| Crystal | Symmetry | Method | Result | expt. |
|---|---|---|---|---|
| ZrSnSeS$_3$ | Pmn2$_1$ | r2SCAN+rVV10 | first-order pressure coefficient of the electronic gap -103 meV/GPa; calculated band-gap deformation potential dE_g/d ln V 2.66 eV; calculated rate of change of the minimum vertical gap with the natural logarithm of volume 3.12 eV; incompressibility K 25.9 GPa | - |
| C$_{10}$H$_8$Cl$_3$N$_3$OS | P$\bar{1}$ | r2SCAN+rVV10 | first-order pressure coefficient of the electronic gap -104 meV/GPa; calculated band-gap deformation potential dE_g/d ln V 1.28 eV; calculated rate of change of the minimum vertical gap with the natural logarithm of volume 1.29 eV; incompressibility K 12.3 GPa | - |
| In$_2$Te$_2$Se | Cc | r2SCAN+rVV10 | first-order pressure coefficient of the electronic gap -20.4 meV/GPa; calculated band-gap deformation potential dE_g/d ln V 0.48 eV; calculated rate of change of the minimum vertical gap with the natural logarithm of volume 0.48 eV; incompressibility K 23.5 GPa | - |
| ZnSnAs$_2$ | P$\bar{4}$m2 | r2SCAN+rVV10 | first-order pressure coefficient of the electronic gap 68.0 meV/GPa; calculated band-gap deformation potential dE_g/d ln V -4.45 eV; calculated rate of change of the minimum vertical gap with the natural logarithm of volume -4.45 eV; incompressibility K 65.4 GPa | ZnSnAs2 (I-42d): pressure slope of the gap = 82 meV/GPa (absorption) |
| Ba$_2$CaIn$_2$As$_4$ | C2/m | r2SCAN+rVV10 | first-order pressure coefficient of the electronic gap -13.7 meV/GPa; calculated band-gap deformation potential dE_g/d ln V 0.60 eV; calculated rate of change of the minimum vertical gap with the natural logarithm of volume 1.65 eV; incompressibility K 43.5 GPa | - |
| Sr$_5$O(AsO$_4$)$_3$ | P6$_3$/m | r²SCAN | first-order pressure coefficient of the electronic gap -21.7 meV/GPa; calculated band-gap deformation potential dE_g/d ln V 1.59 eV; calculated rate of change of the minimum vertical gap with the natural logarithm of volume 1.59 eV; volume dependence of the magnetic moment, ∂ln m/∂ln V 0.05; incompressibility K 73.3 GPa | - |
| SrHCl$_3$ | P2$_1$/c | r²SCAN | first-order pressure coefficient of the electronic gap 88.8 meV/GPa; calculated band-gap deformation potential dE_g/d ln V -2.39 eV; incompressibility K 26.9 GPa | - |
| Ba2AgCuSe2F2 | P-4m2 | r²SCAN | first-order pressure coefficient of the electronic gap 66.5 meV/GPa; calculated band-gap deformation potential dE_g/d ln V -3.68 eV; calculated rate of change of the minimum vertical gap with the natural logarithm of volume -3.68 eV; incompressibility K 55.3 GPa | - |
| C$_{12}$H$_{20}$Si$_2$ | C222$_1$ | r2SCAN+rVV10 | first-order pressure coefficient of the electronic gap 256 meV/GPa; calculated band-gap deformation potential dE_g/d ln V -2.36 eV; calculated rate of change of the minimum vertical gap with the natural logarithm of volume -2.39 eV; incompressibility K 9.2 GPa | - |
| Sr$_5$(BO$_3$)$_3$Br | C222$_1$ | r²SCAN | first-order pressure coefficient of the electronic gap 65.9 meV/GPa; calculated band-gap deformation potential dE_g/d ln V -4.98 eV; calculated rate of change of the minimum vertical gap with the natural logarithm of volume -5.32 eV; incompressibility K 75.4 GPa | - |
| ulexite (NaCaB$_5$O$_6$(OH)$_6$·5H$_2$O) | - | r2SCAN+rVV10 | first-order pressure coefficient of the electronic gap 115 meV/GPa; calculated band-gap deformation potential dE_g/d ln V -4.96 eV; calculated rate of change of the minimum vertical gap with the natural logarithm of volume -5.42 eV; incompressibility K 43.0 GPa | - |
| (H3O)Al(H5O2)F5·2H2O | Pc | r2SCAN+rVV10 | first-order pressure coefficient of the electronic gap 39.9 meV/GPa; calculated band-gap deformation potential dE_g/d ln V -1.41 eV; calculated rate of change of the minimum vertical gap with the natural logarithm of volume -2.84 eV; incompressibility K 35.3 GPa | - |
| InAl$_4$Sb$_5$ | Imm2 | r2SCAN+rVV10 | first-order pressure coefficient of the electronic gap -19.3 meV/GPa; calculated band-gap deformation potential dE_g/d ln V 1.06 eV; calculated rate of change of the minimum vertical gap with the natural logarithm of volume 1.63 eV; incompressibility K 54.8 GPa | - |
| beta-ZrNI | - | r2SCAN+rVV10 | first-order pressure coefficient of the electronic gap -11.8 meV/GPa; calculated band-gap deformation potential dE_g/d ln V 0.48 eV; calculated rate of change of the minimum vertical gap with the natural logarithm of volume 0.05 eV; incompressibility K 41.0 GPa | - |
| Ba$_2$AuScO$_4$ | P4/mmm | r²SCAN | first-order pressure coefficient of the electronic gap -9.0 meV/GPa; calculated band-gap deformation potential dE_g/d ln V 0.87 eV; calculated rate of change of the minimum vertical gap with the natural logarithm of volume -0.13 eV; incompressibility K 96.7 GPa | - |
| CsCo$_2$Se$_2$ | I4/mmm | r²SCAN | first-order pressure coefficient of the electronic gap 0.9 meV/GPa; calculated band-gap deformation potential dE_g/d ln V -0.04 eV; calculated rate of change of the minimum vertical gap with the natural logarithm of volume -0.63 eV; volume dependence of the magnetic moment, ∂ln m/∂ln V 0.27; incompressibility K 39.3 GPa | - |
| C13H17BO3 | P-1 | r2SCAN+rVV10 | first-order pressure coefficient of the electronic gap -66.7 meV/GPa; calculated band-gap deformation potential dE_g/d ln V 0.56 eV; calculated rate of change of the minimum vertical gap with the natural logarithm of volume 0.52 eV; incompressibility K 8.4 GPa | - |
| half-Heusler VCoSn | - | r²SCAN | first-order pressure coefficient of the electronic gap 3.8 meV/GPa; calculated band-gap deformation potential dE_g/d ln V -0.63 eV; calculated rate of change of the minimum vertical gap with the natural logarithm of volume -1.49 eV; incompressibility K 163 GPa | - |
| Cs$_3$HS$_2$O$_8$ | C2/m | r²SCAN | first-order pressure coefficient of the electronic gap 210 meV/GPa; calculated band-gap deformation potential dE_g/d ln V -4.72 eV; calculated rate of change of the minimum vertical gap with the natural logarithm of volume -4.77 eV; incompressibility K 22.4 GPa | - |
| Nb$_4$SiSe$_8$ | R3m | r²SCAN | first-order pressure coefficient of the electronic gap -25.1 meV/GPa; calculated band-gap deformation potential dE_g/d ln V 1.76 eV; calculated rate of change of the minimum vertical gap with the natural logarithm of volume 1.68 eV; volume dependence of the magnetic moment, ∂ln m/∂ln V 1.01; incompressibility K 69.9 GPa | - |
| MgCr$_3$(SO$_4$)$_6$ | R3 | r2SCAN+U | first-order pressure coefficient of the electronic gap 2.1 meV/GPa; calculated band-gap deformation potential dE_g/d ln V -0.12 eV; calculated rate of change of the minimum vertical gap with the natural logarithm of volume -0.40 eV; volume dependence of the magnetic moment, ∂ln m/∂ln V 0.21; incompressibility K 55.0 GPa | - |
| AgNbF$_6$ | P4$_2$/mcm | r²SCAN | first-order pressure coefficient of the electronic gap -131 meV/GPa; calculated band-gap deformation potential dE_g/d ln V 5.31 eV; calculated rate of change of the minimum vertical gap with the natural logarithm of volume 5.28 eV; incompressibility K 40.6 GPa | - |
| Ca2CeThAs4 | P2/m | r2SCAN+rVV10 | first-order pressure coefficient of the electronic gap 9.2 meV/GPa; calculated band-gap deformation potential dE_g/d ln V -0.61 eV; calculated rate of change of the minimum vertical gap with the natural logarithm of volume -1.06 eV; incompressibility K 66.2 GPa | - |
| TeSO$_4$ | Cc | r²SCAN | first-order pressure coefficient of the electronic gap 31.6 meV/GPa; calculated band-gap deformation potential dE_g/d ln V -0.77 eV; calculated rate of change of the minimum vertical gap with the natural logarithm of volume -0.93 eV; incompressibility K 24.3 GPa | - |
| Sr2FeAs2O6 | C2/m | r2SCAN+U | first-order pressure coefficient of the electronic gap -33.6 meV/GPa; calculated band-gap deformation potential dE_g/d ln V 1.96 eV; calculated rate of change of the minimum vertical gap with the natural logarithm of volume 2.02 eV; volume dependence of the magnetic moment, ∂ln m/∂ln V 0.00; incompressibility K 58.4 GPa | - |
| K$_2$Ta$_3$Cl$_9$ | C2/m | r2SCAN+rVV10 | first-order pressure coefficient of the electronic gap -40.5 meV/GPa; calculated band-gap deformation potential dE_g/d ln V 0.79 eV; calculated rate of change of the minimum vertical gap with the natural logarithm of volume 0.49 eV; incompressibility K 19.5 GPa | - |
| Ba$_3$ZrSn$_2$O$_9$ | P$\bar{3}$m1 | r²SCAN | first-order pressure coefficient of the electronic gap 77.8 meV/GPa; calculated band-gap deformation potential dE_g/d ln V -12.5 eV; calculated rate of change of the minimum vertical gap with the natural logarithm of volume -13.1 eV; incompressibility K 161 GPa | - |
| CrAsS$_3$ | Pnma | r2SCAN+rVV10 | first-order pressure coefficient of the electronic gap 50.7 meV/GPa; calculated band-gap deformation potential dE_g/d ln V -1.63 eV; calculated rate of change of the minimum vertical gap with the natural logarithm of volume -1.46 eV; volume dependence of the magnetic moment, ∂ln m/∂ln V 0.11; incompressibility K 32.2 GPa | - |
| BPS$_4$ | P222 | r2SCAN+rVV10 | first-order pressure coefficient of the electronic gap 27.8 meV/GPa; calculated band-gap deformation potential dE_g/d ln V -0.40 eV; calculated rate of change of the minimum vertical gap with the natural logarithm of volume -1.12 eV; incompressibility K 14.3 GPa | - |
| LiLa2FeO6 | R-3 | r2SCAN+U | first-order pressure coefficient of the electronic gap 18.3 meV/GPa; calculated band-gap deformation potential dE_g/d ln V -2.33 eV; calculated rate of change of the minimum vertical gap with the natural logarithm of volume -2.51 eV; volume dependence of the magnetic moment, ∂ln m/∂ln V 0.46; incompressibility K 127 GPa | - |
| Cu$_6$WSiS$_8$ | P6$_3$mc | r²SCAN | first-order pressure coefficient of the electronic gap -14.2 meV/GPa; calculated band-gap deformation potential dE_g/d ln V 0.97 eV; incompressibility K 68.0 GPa | - |
| Ti3SnO8 | Immm | r²SCAN | first-order pressure coefficient of the electronic gap 9.2 meV/GPa; calculated band-gap deformation potential dE_g/d ln V -2.05 eV; calculated rate of change of the minimum vertical gap with the natural logarithm of volume -2.05 eV; incompressibility K 223 GPa | - |